Computed values

crystal	space group	case	functional	remark	distance from the Rh atom to its nearest neighbour, Se (charge +1) [Å]	displacement of the Rh atom from the lattice site (charge +1) [Å]	distance from the Rh atom to its nearest neighbour, Se (charge 0) [Å]	displacement of the Rh atom from the lattice site (charge 0) [Å]
α-GeSe	Pnma	Rh_Ge defect	r²SCAN+rVV10	this charge state isn't settled	2.52	1.00	2.51	0.98